Ca₃Hf₂TiIr₃Ga₃ [No. 44] | HSE06 | mean nearest-neighbour (NN) distance of hafnium for a coordination number of 8: 2.855 Å
HfZrSe₁₀ (hafnium zirconium selenide) [No. 38] | r2SCAN+D3(BJ) | mean nearest-neighbour (NN) distance of hafnium for a coordination number of 8: 2.723 Å
HfZr5Fe8In2 [C2/m] | r2SCAN | mean nearest-neighbour (NN) distance of hafnium for a coordination number of 8: 2.672 Å | mean nearest-neighbour (NN) distance of zirconium for a coordination number of 8: 2.705 Å
HfZrS₆ (hafnium zirconium sulfide) [No. 6] | r2SCAN+D3(BJ) | mean nearest-neighbour (NN) distance of hafnium for a coordination number of 8: 2.615 Å | mean nearest-neighbour (NN) distance of zirconium for a coordination number of 8: 2.631 Å
Hf₃ZrNi₂Ge₂Si₂ [No. 8] | r2SCAN | mean nearest-neighbour (NN) distance of hafnium for a coordination number of 8: 2.829 Å | mean nearest-neighbour (NN) distance of zirconium for a coordination number of 8: 2.803 Å
Hf3ZrIr4Sn4 [Pm] | r2SCAN | mean nearest-neighbour (NN) distance of hafnium for a coordination number of 8: 2.932 Å | mean nearest-neighbour (NN) distance of zirconium for a coordination number of 8: 2.948 Å